Computed values

compound	space group	case	functional	remark	result
amorphous oxide with a metal composition of In:Ga:Zn = 4:1:1	-	O atom (bonded to 3 In and 1 Ga at 1.88 to 2.57 Å), pristine, quenched model 5	DFT-r2SCAN	such values missed their lab check; a learned potential made the glass	C_Q(¹⁷O) -3.15 MHz; quadrupolar asymmetry parameter ηQ 0.80
a-TiSi2O6	-	one CO2 molecule, at one cell's bottleneck, in a ring of 1 Ti, 7 Si and 8 O atoms, centred 1.98 Å from the nearest atom of the undisturbed glass, closest contact C to O 2.42 Å	r2SCAN+rVV10	a learned potential made the glass; for the intact gas, which may also react with the glass	hop length 3.8 Å; max. net displacement of a matrix atom in the diffusion jump 0.7 Å; diffusion barrier of that individual hop from its less stable site, with coarser settings 0.02 eV; single-hop migration barrier from the deeper site (coarser settings) 1.14 eV
excess Zn atom in non-crystalline Ru80P20	-	relaxed from the largest voids, site-averaged	PBEsol on r2SCAN geometries	the same calculation in r2SCAN missed its lab check; a learned potential made the glass; some hops end in hardly any well; single hops understate the barrier to diffusion	smallest single-jump activation barrier 1.37 eV
SiO2(101) surface in the α-cristobalite phase with a silanol number of 4.9 OH/nm² (single silanols)	-	etch step (*NH)Si(CH3)3 + HF(g) + H2O(g) → *NH2 + H2O(g) + SiF(CH3)3(g) (HF breaking the last Si-N back bond, with H2O as the proton's relay), supercell cross-section 1.63 nm²	HSE06-D3(BJ)//r2SCAN+rVV10 with a CCSD(T) cluster correction	r2SCAN+rVV10 missed its lab check on barriers	E(TS) − E(adsorbed reactants) 0.75 eV; transition-state energy relative to the separated reactants -0.57 eV; backward barrier from the surface-bound products 0.99 eV
fluorinated m-HfO2(001) (7.6 bridging F nm⁻²)	-	recoil ejection of F from the surface, one trajectory, outermost F atom with 2 F-Hf bonds to the surface given 13.85 eV at 50° from the outward surface normal, random unshadowed azimuth, cell area 1.06 nm², T = 0 K	r2SCAN molecular dynamics	-	maximum force opposing ejection of the F atom 2.55 eV/Å; F rise at F_max 0.46 Å; ejection angle from the surface normal as the F clears the surface 59 °; parallel kinetic energy E∥ of F on clearing the surface 4.63 eV; total kinetic energy of the slab atoms at the moment the F comes clear 0.60 eV; maximum atomic displacement in the slab as the F atom clears the surface 0.43 Å
hydroxylated anatase TiO2(001), with 4.7 terminal OH per nm²	-	O atom (in C4H10AlO; bonded to C and Al; accepting an H bond from O) of the adsorbed product of the step O-H* + AlMe2(OiPr) → O-AlMe(OiPr)* + CH4, coverage 0.78 per nm²	r2SCAN ΔSCF on r2SCAN+rVV10 geometries	not checked against measurements; the real surface's full reconstruction is left out; the product may have lower forms	O 1s CLS vs. the central O of C–O–Al in gaseous Me2AlOiPr 0.11 eV; initial-state part of the O 1s shift (relative to O bonded to C and Al in gaseous AlMe2(OiPr)) 1.30 eV; final-state (screening) part of the O 1s shift (relative to O bonded to C and Al in gaseous AlMe2(OiPr)) -1.19 eV
W at the Σ5 (001) twist grain boundary in fcc Ir	-	replacing Ir at the most compressed boundary site, coverage of one solute atom per 0.74 nm²	DFT-r2SCAN	this method missed its lab check	solute segregation energy, referenced to a substitutional site in bulk Ir (negative values favour segregation) 0.11 eV
w-AlN	-	Li-vacancy pair (LiAl–VN), charge 0, spin 1/2, about Cs symmetry, nucleus: Al with 4 N at 1.86 to 1.91 Å, 3.0 Å from the atom with the most spin, mean of 2 alike	r2SCAN on HSE06 geometries	rough, as it's sensitive to the k-mesh; the isotropic part lacks core polarization	isotropic hyperfine parameter a for ²⁷Al 11.7 MHz; axial part b of the aluminum-27 hyperfine interaction (A∥ = A_iso + 2b) 0.88 MHz
bixbyite Y2O3 exposing an adsorbate-free (111) plane	-	F atom (in F5Mo; bonded to Mo; F-Mo 1.86 Å) of reacted MoF6 (split into F5Mo (on O and Y) and F (on Y)), surface concentration Γ = 0.52 nm⁻²	r2SCAN ΔSCF on r2SCAN+rVV10 geometries	not checked against measurements; other products may be lower	initial-state contribution to the fluorine 1s chemical shift from fluorine bonded to molybdenum in MoF6 vapour -1.94 eV
zircon-type HfSiO4	-	B-La pair (BSi–LaHf), charge 0, Cs symmetry, local vibrational mode: the highest of 3	DFT-r2SCAN	its lab check passed, but had no case like this	wave number within the harmonic approximation 1232 cm⁻¹; harmonic LVM frequency for ¹⁰B instead of ¹¹B at the defect B site 1271 cm⁻¹
reaction TiCpCl3* + SiCl3* → TiCpCl2* + SiCl4* on Si/Ti-terminated C54-TiSi2(131) (axes a < b < c)	-	-	r2SCAN+rVV10//rev-vdW-DF2	the same calculation in rev-vdW-DF2 missed its lab check; only an estimate, as no saddle converged; the top lies below the separated reactants or products	Ea relative to separately adsorbed reactants 0.72 eV
isolated slab with 6 metal-atom layers built from bulk ferroelectric Pca21 Hf0.5Zr0.5O2 in the (100) orientation	-	polar axis c, Hf and Zr in alternate planes, 1×2 cell, bare, doped with 1 La for Hf and 1 F for O per 51 Å² cell, dopants in the middle layers	r2SCAN+rVV10	not checked against measurements	mean effective co-ordination number of lanthanum 7.4; mean La bond distance 2.388 Å; average atoms-in-molecules (AIM) charge on lanthanum 2.17 e; mean cation CN of F 3; mean F bond distance 2.240 Å; average atoms-in-molecules (AIM) charge on fluorine -0.80 e
reaction NiCp2* → Ni(Cp)* + (Cp)* on Al-terminated Ni2Al3(10-11)	-	-	harmonic transition-state theory on optB88-vdW//rev-vdW-DF2	the same calculation in rev-vdW-DF2 missed its lab check on barriers; DFT didn't follow the whole path; the saddle is mainly another motion than the bond's breaking	log10 kf(200 °C) in s⁻¹ 2.8; log10 kf(300 °C) in s⁻¹ 4.6; log10 kf(400 °C) in s⁻¹ 5.9; base-10 logarithm of the per-site reverse rate constant in s⁻¹ at 300 °C and unit coverages -23.1; base-10 logarithm of the reactive sticking coefficient at 300 °C 0.0
baddeleyite (ZrO2)	-	Al-N pair (AlZr–NO), charge +1, spin 1/2, on the O site with 3 Zr at a mean 2.09 Å, about C1 symmetry, nucleus: Zr with 7 O at 2.01 to 2.36 Å, 3.28 Å from the atom with the most spin	DFT-HSE06	this charge is never the stable one; the isotropic part lacks core polarization	b(⁹¹Zr) (axial hf coupling, A∥ = a + 2b) -1.95 MHz
reaction Si3H8* → SiH3SiH2* + SiH3* on Si-terminated IrSi(011) (axes b < a < c) precovered with 4.4 PF3 per nm²	-	cell cross-section 1.57 nm^2	optB88-vdW//rev-vdW-DF2	not checked against measurements; the surface itself rearranges; a bond is so stretched that an adsorbate may be little more than its pieces; an adsorbed state may be short-lived	ΔE of reaction with adsorbates at infinite separation -0.40 eV
slab of Al0.25Ga0.75N with Si3N4-covered polar faces	-	Ga atom (bonded to 3 N at 1.87 to 2.10 Å and 1 Si at 2.47 Å; 1.8 Å from the defect's centre; 1.1 Å into the Al0.25Ga0.75N from the interface at the N face (000-1) of Al0.25Ga0.75N) at an N vacancy (charge -1; 0.8 Å into the Al0.25Ga0.75N from the interface at the N face (000-1) of Al0.25Ga0.75N) in a stack	HSE06 ΔSCF	atoms' shifts narrowly missed their lab check; one small model of the interface	Ga 2p XPS chemical shift relative to the average binding energy inside defect-free Al0.25Ga0.75N -0.85 eV
zinc-blende GaAs	-	B-Te pair (BGa–TeAs), charge +1, atom: As with 1 B at 2.15 Å and 3 Ga at 2.49 to 2.50 Å, 2.1 Å from the defect	DFT-r2SCAN	-	ground-state Bader charge of As -0.52 e; Δq_Bader(As) relative to the pristine bulk 0.15 e
gaseous P(tBu)	-	name: (tert-butyl)phosphorus	G0W0@ωB97X-D3(BJ)//ωB97X-D3(BJ)	not checked against measurements	binding energy of the occupied level numbered 13 from the HOMO, degenerate sets counted once 20.0 eV; binding energy of the occupied level numbered 14 from the HOMO, degenerate sets counted once 22.5 eV; binding energy of the occupied level numbered 15 from the HOMO, degenerate sets counted once 25.7 eV
Ta(110) surface, no adsorbates or surface termination groups	-	reaction CoCp(CO)2 → Co(C5H5)(CO)* + CO* (dissociative adsorption), periodic surface cell, 1.23 nm²	rev-vdW-DF2//r2SCAN+rVV10	r2SCAN+rVV10 missed its lab check on barriers; a structure isn't fully relaxed	surface reaction barrier from the adsorbed reactant, E_act 0.37 eV; transition-state energy relative to the separated reactants -5.41 eV
amorphous In-Ga oxide (In:Ga = 1:5)	-	O atom (bonded to 1 In and 2 Ga; 3.83 Å from the defect) at interstitial H (charge +1; as a hydroxyl; nearest metals Ga at 2.3 Å, Ga at 2.5 Å, Ga at 2.6 Å, Ga at 3.0 Å and Ga at 3.2 Å)	DFT-r2SCAN	not checked against measurements; a learned potential made the glass; without the cell's charged background, about 0.2 eV higher per unit of positive charge; with the core hole its sign may differ	O 1s BE shift (initial state only) vs. mean O BE of the defect-free film 0.04 eV; O 1s binding energy shift in the initial-state approximation, relative to the same atom without the defect 0.24 eV
wurtzite GaN	P63mc	Mn-F pair (Mn_Ga–F_i), charge +2, spin 1/2, about Cs symmetry, nucleus: F with 2 Ga at 1.91 Å and 1 N at 2.04 Å, part of the defect, 3.1 Å from the atom with the most spin	DD-PBE0 on HSE06 geometries	may be spin-contaminated	a_iso(¹⁹F) -226 MHz; axial component b of the fluorine-19 hyperfine interaction (A∥ = a_iso + 2b) -87.2 MHz; spin density integrated over the atom's Voronoi cell -0.046 electrons
reaction Ru(cymene)(chd)* → Ru(cyclo[CH2CHCHCHCHCH])(cymene)* + H* on Ru(10-15) precovered with 5.9 NH per nm²	-	1.69 nm² cell, chd: 1,3-cyclohexadiene, cymene: p-cymene	harmonic transition-state theory on r2SCAN+rVV10//rev-vdW-DF2	the same calculation in rev-vdW-DF2 missed its lab check on clean surfaces' barriers; the layer rearranges into a higher form than its reference, and a lower one may exist; an adsorbate's ring lies on the surface, and has nearly left its metal; an adsorbed state may be short-lived; the search may have missed a lower arrangement of the layer; may be too fast, as any rise to the separated fragments isn't counted	log10 kf(200 °C) in s⁻¹ 10.5; log10 kf(300 °C) in s⁻¹ 11.0; log10 kf(400 °C) in s⁻¹ 11.3
H3PO4 attack on the Si-O bond of Si((CH2)3NH2)(OH)2-OSiH3 in water (cluster model of a low-k dielectric or a silane monolayer)	-	microsolvated by 3 extra waters, 1 mol/L etchant, associative route	LC-ωPBE-D3(BJ)/SMD//B3LYP-D4	this method missed its lab check; in ωB97M-V/SMD it lies below a neighboring minimum, so is no barrier from that side	relative Gibbs energy of TS1 (Si-O formation, 25 °C, separated reactants taken as zero) 9.2 kJ mol⁻¹
rhombohedral BaTiO3	R3m	substitutional Sn on the Ba site (SnBa)	DFT-HSE06	the host's gap is unsure	transition level ε(2+/0) measured from the VBM 1.84 eV; transition level ε(2+/0) measured down from the CBM 2.32 eV
HCOOH* dissociation to COOH* + H* on I/Mo(321) with 5.4 I atoms/nm²	-	cell cross-section 1.11 nm^2	RPBE//rev-vdW-DF2	not checked against measurements; the layer rearranges into a higher form than its reference, and a lower one may exist	ΔE of reaction with adsorbates at infinite separation -0.68 eV
Aurivillius-phase SrBi2Ta2O9	Cmc21	substitutional Ga on the Ta site (GaTa)	DD-RSH-CAM	-	r_min(Ga–O), charge state q = +2 1.85 Å; Ga displacement from the ideal lattice site, charge state +2 0.30 Å; r_min(Ga–O), charge state q = +1 1.83 Å; Ga displacement from the ideal lattice site, charge state +1 0.41 Å; r_min(Ga–O), charge state q = -2 1.92 Å; Ga displacement from the ideal lattice site, charge state -2 0.03 Å
amorphous InGaO_x (In/Ga = 1/2)	-	O atom (bonded to 1 In and 2 Ga; 2.37 Å from the defect) at interstitial H (charge -1; as a hydroxyl; nearest metals Ga at 2.4 Å, Ga at 2.4 Å, Ga at 2.5 Å, In at 2.6 Å and Ga at 3.1 Å)	LAK on r2SCAN geometries	such values missed their lab check; a learned potential made the glass; metals trap two of the electrons, and in HSE06 such forms are almost never as stable as charge +1; includes a lasting rearrangement of the glass	C_Q(¹⁷O) 4.97 MHz
inward diffusion of O at the Co/Si-terminated CoSi2(110) surface	-	the most weakly bound atom of an adsorbed layer of 9.9 O atoms/nm² (8 per cell), with the others left on the surface, from its most stable site up to 2.15 Å deep to that 2.15 to 4.3 Å deep	RPBE + harmonic transition-state theory on rescaled rev-vdW-DF2 geometries and vibrations	not checked against measurements; metastable, as a structure with a displaced host atom lies lower	log₁₀ rate constant (s⁻¹) at 200 °C -9.1; log₁₀ rate constant (s⁻¹) at 300 °C -5.2; log₁₀ rate constant (s⁻¹) at 400 °C -2.5
a shorted capacitor of polar (Pca21) Hf0.5Zr0.5O2 (111) between Ru(0001) electrodes	-	6 cation planes thick, ordered alloy, hcp Ru strained to fit the film, abrupt single-domain model, polarization counted from cubic fluorite, with Ge in place of all the outermost cations at its top interface, polarized away from the top interface	RPBE on r2SCAN+rVV10 geometries	not checked against measurements	top-interface n-type SBH change from its stoichiometric value 0.60 eV
amorphous oxide with a metal composition of In:Ga:Zn = 4:2:3	-	In atom (with a share of the trapped electrons; neighbours O at 2.13, 2.20, 2.20 and 2.52 Å; nearest metal In at 2.96 Å; 4.1 Å from the defect) at an O vacancy holding one H (charge -1; as H on metal; the missing O was bonded to 1 In, 1 Ga and 1 Zn; nearest metals Ga at 1.8 Å, Zn at 2.5 Å, In at 2.6 Å, Zn at 3.0 Å and In at 3.5 Å)	DFT-r2SCAN	not checked against measurements; a learned potential made the glass; it may ionize in a larger cell; metals trap two of the electrons, and in HSE06 such forms are almost never as stable as charge +1; without the cell's charged background, about 0.2 eV higher per unit of positive charge; with the core hole its sign may differ	In 1s BE shift (initial state only) vs. mean In BE of the defect-free film 0.12 eV; In 1s binding energy shift in the initial-state approximation, relative to the same atom without the defect 0.33 eV
a free-standing (001) film of 6 cation layers cut from polar orthorhombic (Pca21) ZrO2	-	polar axis c, 1×2 cell, with 2 × (OH⁻ added on the positive face and H⁺ added on the negative face), doped with 1 Ta for Zr and 1 N for O per 53 Å² cell, dopants in the outermost cation layer at the polarization's positive face	r2SCAN on r2SCAN+rVV10 geometries	the same calculation in r2SCAN+rVV10 missed its lab check; includes a lasting rearrangement of the host	dopant segregation energy referenced to the mid-film site, negative when segregation is favored -1.154 eV per Ta
Mo3Al	Pm-3n	K on Mo's site, rich limits set by the pure elements or spontaneous vacancies, ignoring other compounds	DFT-r2SCAN	not checked against measurements	heat of solution of bulk potassium at the Mo-rich limit 7.21 eV; heat of solution of bulk potassium at the Al-rich limit 6.87 eV